C₂₀H₂₀S₄Sn (No. 82) was studied in r2SCAN+rVV10, where its CBM effective mass equals 2.90 mₑ.

Within r2SCAN+U, MnAsO₄ (No. 9) is found to have a CBM effective mass of 2.00 mₑ.

Within DFT (r2SCAN), RbK2PdF6 (P21/c) is found to have a CBM effective mass of 9.80 mₑ.

Within r2SCAN+rVV10, Ag₂ZnGeTe₄ (No. 82) is found to have a CBM effective mass of 0.16 mₑ.